Computed values

## slab model of the tetragonal ZrO₂ (001) surface (P42/nmc, free-standing, 6 cation layers), indexed to lattice parameters 3.6, 3.6 and 5.2 Å, peroxo groups on both faces, from 2 added O per 26 Å² cell on each
r²SCAN+rVV10 results
remark: not checked against measurements
cation interlayer relaxation Δd_1,2 vs. bulk (counted from the surface inward, top and bottom averaged): -1.7 %
cation interlayer relaxation Δd_2,3 vs. bulk (counted from the surface inward, top and bottom averaged): 0.1 %
cation interlayer relaxation Δd_3,4 vs. bulk (counted from the surface inward, top and bottom averaged): 0.0 %

## slab model of the tetragonal HfO₂ (100) surface (P42/nmc, free-standing, 10 cation layers), hkl relative to a 3.6 Å × 3.6 Å × 5.2 Å cell, unpassivated
r²SCAN+rVV10 results
remark: this method missed its lab check; it may have no barrier to the lower form; only metastable
cation interlayer relaxation Δd_1,2 vs. bulk (counted from the surface inward, top and bottom averaged): -15.5 %
cation interlayer relaxation Δd_2,3 vs. bulk (counted from the surface inward, top and bottom averaged): 8.9 %
cation interlayer relaxation Δd_3,4 vs. bulk (counted from the surface inward, top and bottom averaged): -2.2 %
cation interlayer relaxation Δd_4,5 vs. bulk (counted from the surface inward, top and bottom averaged): 1.0 %
cation interlayer relaxation Δd_5,6 vs. bulk (counted from the surface inward, top and bottom averaged): -0.1 %

## substrate-free Hf₀.₅Zr₀.₅O₂ film with a thickness of 8 cation layers, cut parallel to the (110) plane of the polar Pca21 crystal, polar c axis, layer-by-layer Hf/Zr ordering, 3 adsorbed HF per face per 37 Å² surface unit cell
r²SCAN+rVV10 results
remark: not checked against measurements
cation interlayer relaxation Δd_1,2 vs. bulk (counted from the surface inward, top and bottom averaged): 3.0 %
cation interlayer relaxation Δd_2,3 vs. bulk (counted from the surface inward, top and bottom averaged): -1.7 %
cation interlayer relaxation Δd_3,4 vs. bulk (counted from the surface inward, top and bottom averaged): 2.3 %
cation interlayer relaxation Δd_4,5 vs. bulk (counted from the surface inward, top and bottom averaged): -1.2 %